According to r2SCAN+rVV10, the reaction O-H* + TiCl4 → O-TiCl3* + HCl at a full inhibitor layer of butanethiol (bound by BuSH + OH* → C4H9S* + H2O; 2.7 per nm²) on amorphous TiO2 with 4.1 OH/nm² (1.46 nm² cell) (remark: not checked against measurements; an unconfirmed saddle; one patch of a glass that a learned potential made) has an energy of the transition state with respect to the separated reactants of -0.66 eV, a barrier height measured from the adsorbed state of 0.93 eV and a ΔETS = ETS(with inhibitor) − ETS(without inhibitor), best site on each surface of 0.42 eV.